Calculated properties

At the SevenNet-0 (machine-learned potential) level, Tl2Cu2HfSe4 in C2/m shows an E_f of -0.67 eV per atom.
At the MACE-MPA-0 (machine-learned potential) level, AgAuO₂ in Cmcm shows an E_f of -0.12 eV per atom.
According to PBEsol, CdMg₃O₆W in R3m has an E_f of -1.87 eV per atom.
According to r2SCAN, Br₆RhSr in R3̄m (remark: doubtful: it includes the strain energy of another functional's geometry) has an E_f of -1.19 eV per atom.
At the r2SCAN level, Hf3Pt2NiSi3 in Imm2 shows an E_f of -1.03 eV per atom.
At the optB88-vdW level, Ag₅Cu in Cmmm (remark: doubtful: it includes the strain energy of another functional's geometry) shows an E_f of 0.06 eV per atom.
When NbS2 (phase not stated) is measured, the formation enthalpy is -356 kJ/mol, or -1.23 eV/atom (298.15 K). At the r2SCAN level, 1T-NbS₂ (remark: doubtful: it includes the strain energy of another functional's geometry) shows an E_f of -1.18 eV per atom.
According to PBEsol, Al₂Cu₃Y in Cmmm has an E_f of -0.42 eV per atom.
According to HSE06+D3(BJ), C₁₂H₈AgN₅O₃ in C2 (remark: doubtful: it includes the strain energy of another functional's geometry) has an E_f of 0.04 eV per atom.
At the SevenNet-l3i5 (machine-learned potential) level, AlCr₃N₂ in P6₃/mmc shows an E_f of -0.36 eV per atom.
According to MACE-MPA-0 (machine-learned potential), AgAl₄IrSc₂ in Amm2 has an E_f of -0.60 eV per atom.
At the RPA@r2SCAN level, CaMgZnSi2 in I-4m2 shows an E_f of -0.27 eV per atom.
According to PBEsol, Ge₂NbNi₂Zr in Pmn2₁ has an E_f of -0.71 eV per atom.
At the r2SCAN level, Au₃GeSr in P4/nmm shows an E_f of -0.56 eV per atom.
According to MS1, TiTe3 in P21/m (remark: doubtful: it includes the strain energy of another functional's geometry) has an E_f of -0.53 eV per atom.
At the HSE06 level, Cu₃Mg₄Pt in P4/mmm shows an E_f of -0.34 eV per atom.
According to PET-MAD-S 1.6 (machine-learned potential), Pb₂SnTe₄Zn in P4/mmm has an E_f of -0.33 eV per atom.
At the HSE06 level, Ag₄LiZn₄ in I4/mmm shows an E_f of -0.10 eV per atom.
According to PET-OMat-S (machine-learned potential), AuCu₃Zn in C2/c has an E_f of -0.08 eV per atom.
According to PBEsol+D3(BJ), Al₂OS₅Si₂ in Cm (remark: doubtful: it includes the strain energy of another functional's geometry) has an E_f of -1.18 eV per atom.
At the LDA level, Bi₂CaIn₂ in P6₃/mmc shows an E_f of -0.32 eV per atom.
At the r2SCAN level, BaCaMo₂O₈ in I4̄ shows an E_f of -2.77 eV per atom.
At the r2SCAN level, Fe₅Ga in P4/mmm (remark: doubtful: it includes the strain energy of another functional's geometry) shows an E_f of 0.01 eV per atom.
According to PBEsol, Mn7Co in R-3m has an E_f of 0.08 eV per atom.